DFT results

crystal	symmetry	case	theory	remark	result
amorphous HfSiO4	-	reaction Si-O + H2 → Si-H + H-O of one molecule with one Si-O bond, at one 1.62 Å bond picked as typical, with the attacked Si bonded to 4 O, and the leaving O to 2 Si at an angle of 133° to the bond	r2SCAN+rVV10	a learned potential made the glass; other bonds change too	ZPE-corrected minus uncorrected reaction energy (both measured from the free gas and the empty glass) 0.25 eV
polar orthorhombic (Pca21) HfO2 with Zr on 50% of the cation sites, with the dopants filling adjacent cation planes in turn, normal to the polar phase's a axis	-	stress-free, Hf16Zr16O64 cell, single domain, axis 1 the long one and 3 along the polarization as counted from fluorite	r2SCAN meta-GGA	not checked against measurements	piezoelectric tensor component e33 -1.39 C/m²; piezoelectric tensor component e31 -1.87 C/m²; piezoelectric tensor component e32 -1.68 C/m²; piezoelectric tensor component e15 -0.30 C/m²; piezoelectric tensor component e24 0.68 C/m²
a single Mo adatom on Si(111), with one Cl on each top Si atom	-	-	DFT (PBEsol)	the same calculation in r2SCAN+rVV10 missed its lab check on barriers; it has partly or wholly broken a bond of the surface; assumes that the spin changes freely along the path	adatom migration barrier for hopping in the most favourable direction 1.345 eV
O at an interstitial site in amorphous In-Ga-Zn oxide (In:Ga:Zn = 1:1:2 at. ratio)	-	charge -1, with O bonded to Ga at 1.95 Å, Zn at 2.05 Å, In at 2.15 Å	r2SCAN meta-GGA	a learned potential made the glass	net atomic charge of that O from Bader analysis -1.00 e
alpha-Si3N4	-	Ba at the Si position, 6c Wyckoff site, 4 N neighbors at an average of 1.74 Å, chemical potentials referenced to the elemental phases (Δμ_i = 0)	r2SCAN with HSE06 band edges + a polaron self-interaction correction	not converged with the cell's size; not checked against measurements	defect formation energy E^f for a mid-gap Fermi level 5.35 eV; energetically most favorable charge state, Fermi level halfway between VBM and CBM -1 e
the reaction BH3* + Cl* → BH2* + HCl* on Ni(111)	-	-	harmonic transition-state theory on r2SCAN+rVV10//rev-vdW-DF2	the same calculation in rev-vdW-DF2 missed its lab check on barriers; probably too high; only an estimate, as no saddle converged	log10 of the forward rate constant in s⁻¹ at 200 °C, per site at unit coverages -6.7; log10 of the forward rate constant in s⁻¹ at 300 °C, per site at unit coverages -2.6; log10 of the forward rate constant in s⁻¹ at 400 °C, per site at unit coverages 0.3; log10 of the reverse rate coefficient in s⁻¹ per surface site at 300 °C, for unit coverages of the reacting species 12.2
a shorted capacitor of wurtzite Al0.67Sc0.33N (0001) between Al-ended RhAl(001) electrodes	-	8 cation planes thick, ordered alloy with zigzag chains of the rarer cation, CsCl-type RhAl strained to fit the film, abrupt single-domain model, planes counted from the interface that the polarization points away from	r2SCAN+rVV10	not checked against measurements; the electrode is strained by up to 5.3%	out-of-plane component of the cation–anion relative polar displacement for cation layer 7 0.53 Å; out-of-plane component of the cation–anion relative polar displacement for cation layer 8 0.57 Å
wurtzite Al0.83Sc0.17N with Y on 12.5% of the cation sites	-	stress-free, one quasi-random Al34Sc8Y6N48 cell	r2SCAN+rVV10	-	crystal density 3.657 g/cm^3; effective polar phonon frequency perpendicular to c 589 cm^-1; effective IR-active phonon frequency for E ∥ c 487 cm^-1
isolated system of one neutral titanium atom and one neutral xenon atom	-	sign convention: + for a positive Xe end, state: lowest found	scalar-relativistic r2SCAN	-	electric dipole moment at an internuclear distance of 0.25 Å 1.07 D; electric dipole moment at an internuclear distance of 0.3 Å 1.97 D; electric dipole moment at an internuclear distance of 0.35 Å 0.92 D; electric dipole moment at an internuclear distance of 0.4 Å -1.82 D; electric dipole moment at an internuclear distance of 0.45 Å -1.87 D; electric dipole moment at an internuclear distance of 0.5 Å -1.46 D
amorphous In-Ga-Zn-O (In:Ga:Zn = 2:2:1)	-	O atom (bonded to 3 In and 1 Zn; 3.65 Å from the defect) at interstitial H (charge -1; as a hydroxyl; nearest metals Ga at 2.7 Å, Zn at 2.7 Å, In at 2.9 Å, In at 2.9 Å and In at 3.1 Å)	r2SCAN meta-GGA	not checked against measurements; a learned potential made the glass; metals trap two of the electrons, and in HSE06 such forms are almost never as stable as charge +1; without the cell's charged background, about 0.2 eV higher per unit of positive charge; with the core hole its sign may differ	initial-state O 1s core-level shift (CLS) from the mean O binding energy in the defect-free film 0.06 eV; initial-state ΔBE(O 1s) vs. the same atom without the defect -0.14 eV
O-deficient, Al-doped monoclinic HfO2 (P21/c), 12.5% of cation sites holding Al and 3.12% of O sites empty for charge neutrality	-	coherent with the (111) plane of the polar phase at +2% biaxial strain, in its own most stable orientation, one SQS supercell (Hf28Al4O62)	DFT (PBEsol)	not checked against measurements; the monoclinic phase is strongly distorted	minimum pseudocubic lattice parameter 5.051 Å; intermediate pseudo-cubic cell parameter 5.135 Å; maximum pseudocubic lattice parameter 5.433 Å
layered Ruddlesden-Popper perovskite Ca3Hf2O7	-	(001) film at +2% biaxial strain, space group Cmc21, the ideal Ruddlesden-Popper cell's axes a ≤ b	r2SCAN+rVV10	this method missed its lab check; r2SCAN+rVV10 missed a lab check of how strain shifts anatase's soft mode	frequency of the a-polarised soft phonon 210 cm^-1; soft-mode frequency (E ∥ b) 210 cm^-1; c-axis soft-mode frequency 128 cm^-1; relative contribution of the soft mode to the lattice dielectric constant along a 0.20; proportion of the ionic dielectric response along b arising from the soft phonon 0.20; fractional soft-mode contribution to ε_ion along c 0.12
RuSi	Pm-3m, cubic	Ge at the Ru position	PBEsol + defect scattering theory	not checked against measurements	specific residual resistivity (dilute limit) 4.44 μΩ cm per at.%
amorphous HfO2 with 6.7 OH/nm²	-	reaction O-H* + Ru(EtCp)2 → O-Ru(EtCp)* + EtCpH (Ru(EtCp)2 = bis(ethylcyclopentadienyl)ruthenium) at a full inhibitor layer of 3-hexyne (bound by hexyne + H* → C6H11*; 2.5 per nm²), 1.19 nm² surface unit cell, gas-phase pressure of 10 Pa	transition-state theory on rev-vdW-DF2//r2SCAN+rVV10	not checked against measurements; from a constrained structure, not a true saddle; one patch of a glass that a learned potential made; with estimated vibrations	Arrhenius activation energy of the surface reaction starting from the adsorbed state at 250 °C 2.68 eV; log10 of the first-order rate constant for reaction of the adsorbed species, in s⁻¹, at 250 °C -13.4; log10 of the reactive uptake coefficient at 250 °C -26.3
amorphous InGaZnO4	-	O atom (of a hydroxyl; neighbours Ga at 1.91 Å (which has 5 O), In at 2.27 Å (6 O), In at 2.57 Å (6 O); H at 0.982 Å; 0.98 Å from the defect) at interstitial H (charge +1; as a hydroxyl; nearest metals Ga at 2.4 Å, In at 2.5 Å, In at 2.7 Å, In at 2.9 Å and In at 3.0 Å)	LAK on r2SCAN geometries	such values missed their lab check; a learned potential made the glass; the sign means little, as η is near 1	¹⁷O quadrupolar coupling constant C_Q -5.19 MHz; EFG asymmetry parameter η 0.87
amorphous Al2O3 with 7.2 OH/nm²	-	reaction O-H* + MoCl5 → O-MoCl4* + HCl at a full inhibitor layer of butylphosphonic acid (bound by BuPO3H2 + OH* → PC4H10O3* + H2O; 5.4 per nm²), less one molecule per cell,, A = 1.11 nm² per cell	HSE06-D3(BJ)//r2SCAN+rVV10	not checked against measurements; from a constrained structure, not a true saddle; one patch of a glass that a learned potential made; the reference layer relaxed to a lower form; the slab has a lower form; the true top may be higher	apparent barrier (transition state vs. separated reactants) 1.28 eV; barrier height measured from the adsorbed state 2.85 eV; increase in TS energy caused by the inhibitor, relative to the uninhibited surface, each at its best site 2.72 eV